DFT (PBEsol) run on RhPt2Al3 (space group P4/mmm) finished: formation energy per atom = -0.98 eV per atom
hybrid DFT (HSE06) run on CaAl2O4 (space group P2_1/m) finished: formation energy per atom = -3.20 eV per atom [observed: CaAl2O4 (monoclinic, P21/c): formation enthalpy = -2323 kJ/mol]
PET-OMat-S (machine-learned potential) run on La5Se4S (space group I4/mmm) finished: formation energy per atom = -2.02 eV per atom
hybrid DFT (HSE06) run on Ti2PtSi2 (space group P4/mbm) (remark: doubtful: it includes the strain energy of another functional's geometry) finished: formation energy per atom = -1.00 eV per atom
DFT (PBEsol) run on Pt8Ga (space group I4/mmm) finished: formation energy per atom = -0.19 eV per atom
DFT (r2SCAN) run on MgPd2Ag6 (space group C2/m) finished: formation energy per atom = -0.17 eV per atom
hybrid DFT (HSE06) run on FeCo3 (space group P-3m1) (remark: doubtful: it includes the strain energy of another functional's geometry) finished: formation energy per atom = 0.14 eV per atom
SevenNet-l3i5 (machine-learned potential) run on Sn2Te5 (space group C2/m) finished: formation energy per atom = -0.12 eV per atom
DFT (PBEsol) run on TaV3Co2 (space group Fmm2) finished: formation energy per atom = -0.12 eV per atom
r²SCAN+D3(BJ) run on Cu2TeCl6 (space group R-3) finished: formation energy per atom = -0.66 eV per atom
MACE-MPA-0 (machine-learned potential) run on LaCu2SnSb (space group P4/nmm) finished: formation energy per atom = -0.54 eV per atom
WC run on Zr3Co3Zn2Hg (space group Amm2) (remark: doubtful: it includes the strain energy of another functional's geometry) finished: formation energy per atom = -0.31 eV per atom